Within transition-state theory on HSE06-D3(BJ)//r2SCAN+rVV10, the reaction Si-H* + Ru(PhEt)(Et-chd) → Si-Ru(PhEt)(Et-chd·H)* (Ru(PhEt)(Et-chd) = (1-ethyl-1,4-cyclohexadiene)(ethylbenzene)ruthenium) on Si(100)-2×1:H, with a single H on every dimer atom (supercell area 1.18 nm², p_gas = 10 Pa) (remark: r2SCAN+rVV10 missed its lab check on sticking probabilities; a lower path may exist; crowded by its periodic images; the product can fall back, so it assumes a further step that takes 1 s; with estimated vibrations) is found to have a log₁₀ of the net reaction rate per surface site (s⁻¹) at 150 °C, side reactions ignored of -11.3, a log₁₀ of the net reaction rate per surface site (s⁻¹) at 250 °C, side reactions ignored of -9.9, a log₁₀ of the net reaction rate per surface site (s⁻¹) at 350 °C, side reactions ignored of -9.2 and a log₁₀ of the net reaction rate per surface site (s⁻¹) at 450 °C, side reactions ignored of -10.0.

Within ωB97M-V//ωB97X-D3(BJ), the gas-phase dissociation SiCl3(OMe) → SiCl2(OMe) + Cl (remark: not checked against measurements) is found to have a D_0 of 4.89 eV.

Within hybrid DFT (HSE06), an As dangling bond (backed by one Al, one Ga and one In) with added H near the interface of Al2O3 on As-terminated In0.5Ga0.5As(001) (0.8 Å inside In0.5Ga0.5As from interface 2, where its bottom As-terminated (001) surface meets Al2O3) (remark: one site in one model; shallow levels aren't counted; a lower structure may be missing) is found to have a lowest-energy charge state over the entire In0.5Ga0.5As bandgap of 0.00 e.

Within optB88-vdW//rev-vdW-DF2, the elementary step Nb(cyclo[CCHCHCHCH])(CO)4* → Nb(CO)4* + cyclo[CCHCHCHCH]* over NbSi2(10-12) with Si termination (remark: the same calculation in rev-vdW-DF2 missed its lab check; the surface itself rearranges) is found to have a reaction barrier measured from the adsorbed reactant of 1.10 eV.